DFT results

Task: estimate the LDA result for the (0 1 0) surface of Ge₂STe [P2₁/m, no. 11] (4.0 Å thick film).
Answer: ionization energy 4.9 eV

Q: What does r2SCAN give for the (110) surface of Nb2Te3 [P21/m] (9.5 Å film)?
A: The ionization energy is 3.9 eV.

Q: What does BLYP give for an isolated sheet of Mo₃S₂Se₄ (remark: doubtful)?
A: The ionization energy is 5.1 eV.

Task: estimate the HSE06 result for the (1 0 0) surface of BrCl₂RbSr [P4/mbm, no. 127] (11.4 Å thick film).
Answer: ionization energy 7.6 eV

Q: What does PBEsol+D3(BJ) give for the (1 0 0) surface of AsBa₂BiCd [Cmc2₁, no. 36] (7.1 Å thick film)?
A: The ionization energy is 3.4 eV.

Q: What does HSE06 give for the (010) surface of Pb5CdS6 [C2/m] (18.5 Å film)?
A: The ionization energy is 4.8 eV.

Q: What does r2SCAN+rVV10 give for the (0 0 1) surface of BiNiSe [P2₁3, no. 198] (6.1 Å thick film)?
A: The ionization energy is 4.7 eV.

Q: What does HSE06+D3(BJ) give for an isolated sheet of Hf₂S₇SeZr₂ [Cm, no. 8] (1 layer thick)?
A: The ionization energy is 6.8 eV.

Q: What does PBEsol give for the (0 0 1) surface of rubidium tetrabromoaurate(III) [P2₁/c, no. 14] (13.1 Å thick film)?
A: The ionization energy is 6.6 eV.

Q: What does PBEsol give for the (010) surface of Rb2Na3Br5 [C2/m] (4.5 Å film)?
A: The ionization energy is 5.9 eV.

Q: What does PBEsol give for the (0 1 0) surface of Ag₂Se₂SnTe [Cmc2₁, no. 36] (7.5 Å thick film)?
A: The ionization energy is 5.0 eV.

Task: estimate the r2SCAN+rVV10 result for a sheet of Sn2PtSe6 [R-3] (1 layer).
Answer: ionization energy 6.4 eV